First-principles data

According to r2SCAN+U, rhombohedral CaMnZr₂O₆ (011̄2) in R3 (remark: with the H2O split) has a ΔE_ads(H₂O) at a metal/metalloid cation site of -1.83 eV and a relative energy of adsorption ΔE_ad(H₂O) − ΔE_ad(NH₃) at a surface metal or metalloid ion of -0.55 eV.